{"formula": "monoclinic hafnium oxide", "sg": "P2_1/c, No. 14", "case": "F-Nb pair (F_i–Nb_Hf), charge 0", "xc": "r2SCAN", "Bader partial charge q on one oxygen atom lying 1.1 Å from the defect center [e]": -1.19, "Bader partial charge q on one oxygen atom lying 2.0 Å from the defect center [e]": -1.34, "Bader partial charge q on one hafnium atom lying 2.2 Å from the defect center [e]": 2.67, "Bader partial charge q on one oxygen atom lying 2.2 Å from the defect center [e]": -1.24, "average Bader charge of 2 O atoms 2.6 Å from the defect center [e]": -1.29, "Bader partial charge q on one hafnium atom lying 2.6 Å from the defect center [e]": 2.68}
{"formula": "monoclinic zirconia", "case": "Si-Al pair (Si_Zr–Al_Zr), charge -1", "xc": "r2SCAN", "Bader charge of one O atom 2.9 Å from the defect center (lower value of the 2 types at that distance) [e]": -1.49, "Bader charge of one O atom 2.9 Å from the defect center (higher value of the 2 types at that distance) [e]": -1.38, "Bader partial charge q on one zirconium atom lying 3.1 Å from the defect center [e]": 2.64, "Bader partial charge q on one oxygen atom lying 3.4 Å from the defect center [e]": -1.29, "Bader partial charge q on one oxygen atom lying 3.5 Å from the defect center [e]": -1.42, "Bader partial charge q on one oxygen atom lying 3.9 Å from the defect center [e]": -1.29}